First-principles data

formula  symmetry  case  method  remark  net spin moment of the cell [μB]  largest spin moment on one atom [μB]
antiperovskite PdCo3N  -  neutral H at an interstitial site (H_i), 35-atom cell  HSE06  doubtful: the cells may be in different spin or electronic states, so their differences needn't come from the stated change  41.04  2.019
SnPt3SeS7  #8  Au substituting for Pt (AuPt) (site 3 of 3), 8.33% Au  r²SCAN+D3(BJ)  -  1  0.223
VTiO4  #29  Cr substituting for vanadium (Cr_V), 12.5% Cr  HISS  -  9  2.571
Ti2HfO6  #1  neutral missing O atom (VO) (site 1 of 6), 36-atom cell  r²SCAN+rVV10  -  2  0.468
La4Ti3O12  R-3  Ga substituting for Ti (site 2 of 2), 1 in 6  r²SCAN+rVV10  -  1  0.188
double perovskite YSr2SbO6  -  Cl substituting for O (ClO) (site 3 of 3), 1 in 24  r2SCAN  -  1  0.168
CuRbCl3  #15  neutral native Cl interstitial (Cl_i), 40-atom cell  r2SCAN  doubtful  7  0.579
24R-SiC  -  Re substituting for Si (ReSi) (site 6 of 8), 12.5% Re  MVS  -  0.990  0.730